Calculated properties

HSE12 predicts that a neutral Li interstitial (Li_i) in ZrSnS3Te (P3m1) (periodic cell with 24 atoms) has a density of electronic states g(E) within roughly 0.4 eV on either side of the Fermi level of 0.168 states/eV per atom.
r²SCAN predicts that NiV2S4 (P-1) has an a of 3.231 Å, a b lattice parameter of 5.839 Å and a c of 6.283 Å.
HSE predicts that Ti4NiGaN2 (P-6m2) has a density of electronic states g(E) within roughly 0.4 eV on either side of the Fermi level of 0.429 states/eV per atom.
r²SCAN predicts that Si replacing Al (Si_Al) (4-fold site) in RuPtAl4 (R-3m) (1-in-16 replacement) has an a of 4.118 Å, a c of 20.50 Å, an avg. dopant–NN distance (4 neighbors) of 2.453 Å and a ΔV/V (per-atom volumes) of -0.753 %.
GGA-PBEsol predicts that ZrPd9Au2 (P4/mmm) has a density of electronic states g(E) within roughly 0.4 eV on either side of the Fermi level of 0.875 states/eV per atom.
DFT-LDA gives In replacing Zr (In_Zr) in ZrSi2 (C2/c) (1-in-10 replacement) (remark: doubtful: it includes the strain energy of another functional's geometry) a substitutional energy of 5.22 eV.
HSE gives the TiNb4(100) surface (C2/m) (6.7 Å slab) a vacuum work function of 3.49 eV.
HSE predicts that Np4SO3 (Pm-3m) has a largest on-site spin moment of 3.413 μ_B.
WC predicts that In substituting for Pd in PdSe2 (Pa-3) (1 in 8) has a calculated energy gap between occupied and unoccupied states of 0.000 eV.
PET-OMat-S (machine-learned potential) gives I replacing Se (I_Se) (site 1 of 3) in BaYBSe4 (P21/m) (1-in-16 replacement) a substitutional energy of 0.70 eV.
rVV10 gives a neutral vacant S site (Va_S) (site 6 of 8) in HfTi2SnS8 (P3m1) (36-atom simulation cell, with respect to the elemental phases) an E_f of 1.75 eV.
DFT-LDA gives AgAuO3 (Cc) (remark: doubtful: it includes the strain energy of another functional's geometry) an energy relative to the composition-weighted average of Ag2O3 and Au2O3 in their Fdd2 forms of -14.85 meV per atom.